Computed values

Task: estimate the LDA result for Y6MoSb2(10-10) surface (P-62m, no. 189) (21.0 Å thick layer) (remark: doubtful: it includes the strain energy of another functional's geometry).
Answer: surface energy γ 0.99 J/m²